First-principles data

With DFT (PBEsol), we obtain for a two-dimensional crystal of Sn2GeSe6 (biaxial strain ε∥ = +3%) an average nearest-neighbor distance of 2.632 Å, a vertical height h between the lowest and highest atoms of 3.046 Å, a shortest Sn–X distance (X in the first shell) of 2.737 Å and a distance from Sn to its farthest first-shell neighbor of 2.737 Å.
Calculations on a two-dimensional crystal of GaS with DFT (PBE) yield an average nearest-neighbor distance of 2.375 Å, a vertical height h between the lowest and highest atoms of 5.144 Å, a unit-cell edge length a of 3.662 Å, a unit cell dimension b of 21.75 Å and an average nearest-neighbor distance at the 3-coordinate S site of 2.382 Å.